Computed values

* garnet-type calcium scandium germanate: r²SCAN (remark: without LO-TO splitting) ω_max(Γ) 826 cm⁻¹
* HfAg2TeO6 [R3]: r2SCAN+SOC (remark: The undoped crystal's own electrons and holes change the coefficient by 10 μV/K or more up to 10¹⁹ per cm³ at 900 K, and the second set's often at heavier doping and lower temperature too. Those values, of which some even have their sign reversed, hang on the gap, and on giving electrons and holes the same relaxation time. r2SCAN usually makes a gap too narrow. HSE06 gives these bands a gap of 2.31 eV) thermoelectric power of the undoped crystal at 900 K -553 uV/K
* Ba2SiTe2Se2 [P2_1/m]: HSE06 high-frequency dielectric constant 5.70, optical refractive index 2.39, linear birefringence 0.077, sub-bandgap reflectance 0.168, optical polarizability 33.9 Å³ per formula unit
* DyCsS2 [R-3m]: r2SCAN+rVV10 (remark: 4f levels left out) E above hull 0.0 meV atom⁻¹, mass per unit volume 5.23 g/cm3